Simulation summary

formula, space group, case, method, net magnetic moment of the vacancy supercell relative to the pristine supercell [μ_B]
MgHg2Cd2Te5, C2, neutral Te vacancy, r2SCAN meta-GGA, 0.00
Al1 Ga1 Ni1 O4, "Imma, orthorhombic", neutral vacancy on the oxygen sublattice, r2SCAN meta-GGA, 0.00
Li4 S8 Zr3, "R3̄m, rhombohedral", neutral vacancy on the sulfur sublattice, r2SCAN meta-GGA, 1.07
FeTeSe, P213, neutral Se vacancy, r2SCAN+rVV10, 2
Lu1 Na1 O6 Ti2, "Pmn2₁, orthorhombic", neutral vacancy on the oxygen sublattice, r2SCAN meta-GGA, 1.53
B2 Fe1 In1 O6, "R3̄, rhombohedral", neutral vacancy on the oxygen sublattice, r2SCAN+U, 2
Ga1 Ni4 Y4, "C2/m, monoclinic", neutral vacancy on the yttrium sublattice, r2SCAN meta-GGA, 0.00
ZnMo2O4, Fd-3m, neutral Mo vacancy, r2SCAN+U, 2
AgIr2S4, Fd-3m, neutral Ir vacancy, r2SCAN meta-GGA, 0.00
Ag2 Ba1 S2, "P3̄m1, trigonal", neutral vacancy on the sulfur sublattice, r2SCAN meta-GGA, 0.00
N6 Ta1 Ti5, "C2/m, monoclinic", neutral vacancy on the nitrogen sublattice, r2SCAN meta-GGA, 0.00
Be1 Cu2 Si1 Te4, "I4̄, tetragonal", neutral vacancy on the tellurium sublattice, r2SCAN+rVV10, 0.00